| Crystal | Space group | Case | Functional | Result | experimental value |
|---|---|---|---|---|---|
| La4Ir | I41/amd | (001) surface | DFT-r2SCAN | surface energy 0.8 J/m^2 | - |
| hexagonal Na2CO3 | - | - | r2SCAN+rVV10 | formation enthalpy -1.9 eV/atom | Na2CO3 (C2/m): formation enthalpy = -1.963 eV/atom (298 K) |